Q: What does r²SCAN+U give for KNi2CoO6 in Cmcm (temperature: 300)?
A: The phonon thermal conductivity κph in the direction where it is highest, from the Boltzmann equation with r2SCAN+U at 300 K is 57.42 W/(m·K), the directionally averaged isotopically pure lattice thermal conductivity κ_lat at 300 K from the Boltzmann transport equation with r²SCAN+U is 38.99 W/(m·K), the 4-phonon to total scattering rate ratio τ_4ph⁻¹/τ_tot⁻¹ for heat-carrying modes (phonon BTE, r2SCAN+U, 300 K) is 9.5 %, the MFP above which phonons contribute half of κL at 300 K from the Boltzmann transport equation with r²SCAN+U is 42.5 nm, the lattice thermal conductivity along the a axis at 300 K from the Boltzmann transport equation with r2SCAN+U is 50.18 W/(m·K) and the b-axis κL at 300 K from the phonon BTE with r2SCAN+U is 57.42 W/(m·K).